GGA-PBEsol gives an In atom occupying a Re lattice site in ReSTe (space group I-4m2, No. 119) (1 of 8 replaced) (remark: doubtful: the moment doesn't fit the electron count, so bands are partly filled on this k-mesh) a net μ_spin per cell of 0.776 Bohr magnetons and a largest local magnetic moment (spin contribution) of 0.283 Bohr magnetons.

GGA-PBEsol predicts that a Mo atom occupying a Ta lattice site in half-Heusler TaRuSb (1 of 8 replaced) (remark: doubtful: the moment doesn't fit the electron count, so bands are partly filled on this k-mesh) has a net μ_spin per cell of 0.777 Bohr magnetons and a largest local magnetic moment (spin contribution) of 0.528 Bohr magnetons.

GGA-PBE gives a C atom occupying a N lattice site (next to 3 Al and 1 Ga) in InGa3Al2N6 (space group Cm, No. 8) (1 of 18 replaced) a net μ_spin per cell of 0.992 Bohr magnetons and a largest local magnetic moment (spin contribution) of 0.262 Bohr magnetons.

GGA-PBE gives a Hg atom occupying a Ga lattice site (next to 1 P and 3 Sb) in ordered GaP0.5Sb0.5 (space group R3m, No. 160) (1 of 16 replaced) (remark: doubtful) a net μ_spin per cell of 0.000 Bohr magnetons and a largest local magnetic moment (spin contribution) of 0.000 Bohr magnetons.

GGA-PBEsol predicts that a neutral Zr-on-Ba antisite in Ba2ZrHfO6 (space group P4/mmm, No. 123) (30 atoms per supercell) (remark: doubtful: the moment doesn't fit the electron count, so bands are partly filled on this k-mesh) has a net μ_spin per cell of 1.7 Bohr magnetons and a largest local magnetic moment (spin contribution) of 0.797 Bohr magnetons.

vdW-DF-cx gives a Ta atom occupying a Sn lattice site in TiSnO4 (space group I-4m2, No. 119) (1 of 5 replaced) (remark: doubtful: the moment doesn't fit the electron count, so bands are partly filled on this k-mesh) a net μ_spin per cell of 0.778 Bohr magnetons and a largest local magnetic moment (spin contribution) of 0.156 Bohr magnetons.

r²SCAN gives neutral H in an interstitial position in Hf3Si3N8 (space group R3, No. 146) (28 atoms per supercell) (remark: doubtful: the moment doesn't fit the electron count, so bands are partly filled on this k-mesh) a net μ_spin per cell of 0.556 Bohr magnetons and a largest local magnetic moment (spin contribution) of 0.097 Bohr magnetons.

r²SCAN predicts that an In atom occupying a Si lattice site in GeSi2O6 (space group C2, No. 5) (1 of 8 replaced) has a net μ_spin per cell of 1 Bohr magnetons and a largest local magnetic moment (spin contribution) of 0.169 Bohr magnetons.

GGA-PBEsol predicts that an As atom occupying an O lattice site (site 1 of 2) in GeHfO4 (space group P6_3mc, No. 186) (1 of 24 replaced) has a net μ_spin per cell of 1 Bohr magnetons and a largest local magnetic moment (spin contribution) of 0.325 Bohr magnetons.

r²SCAN predicts that a Ba atom occupying a Na lattice site in NaFeO2 (space group C2/m, No. 12) (1 of 8 replaced) (remark: doubtful: the moment doesn't fit the electron count, so bands are partly filled on this k-mesh) has a net μ_spin per cell of 0.651 Bohr magnetons and a largest local magnetic moment (spin contribution) of 4.059 Bohr magnetons.

r²SCAN predicts that a F atom occupying an O lattice site (4-fold site) in Sc2O3 (space group C2/m, No. 12) (1 of 18 replaced) (remark: doubtful) has a net μ_spin per cell of 0.281 Bohr magnetons and a largest local magnetic moment (spin contribution) of 0.030 Bohr magnetons.

MS2 gives Au substituting for Mg (site 1 of 2) in Mg2AlNbO6 (space group R3) (25% Au) a net μ_spin per cell of 1 Bohr magnetons and a largest local magnetic moment (spin contribution) of 0.482 Bohr magnetons.

GGA-PBE gives a neutral K monovacancy in K2NiF4 (space group I4/mmm, No. 139) (28 atoms per supercell) (remark: doubtful) a net μ_spin per cell of 0.079 Bohr magnetons and a largest local magnetic moment (spin contribution) of 1.711 Bohr magnetons.

PBE+D3(BJ) gives a neutral Bi monovacancy in BiSbSeTe2 (space group R3m, No. 160) (35-atom simulation cell, +2.4% equibiaxial strain parallel to (0001)) (remark: doubtful: the moment doesn't fit the electron count, so bands are partly filled on this k-mesh) a net μ_spin per cell of 0.636 Bohr magnetons and a largest local magnetic moment (spin contribution) of 0.048 Bohr magnetons.

LDA gives a neutral In monovacancy (site 1 of 2) in ordered In0.5Al0.5P (space group P3m1, No. 156) (32 atoms per supercell) (remark: doubtful) a net μ_spin per cell of 1.016 Bohr magnetons.

revPBE predicts that a C atom occupying a N lattice site (next to 4 Al) in GaAl2N3 (space group P3m1, No. 156) (1 of 12 replaced) (remark: doubtful: the moment doesn't fit the electron count, so bands are partly filled on this k-mesh) has a net μ_spin per cell of 0.772 Bohr magnetons and a largest local magnetic moment (spin contribution) of 0.142 Bohr magnetons.